Computed values

Q: What does HSE06 hybrid DFT give for delafossite CuAlO<sub>2</sub> (R-3m, No. 166)?
A: The computed smallest valence-to-conduction band gap at the same k-point is 3.998 eV.

Task: estimate the optB88-vdW result for a neutral Ta vacancy in TaNb<sub>2</sub>N<sub>3</sub> (Imm2, No. 44) (24-atom supercell).
Answer: DOS near E<sub>F</sub> (about ±0.4 eV) 0.292 states/eV per atom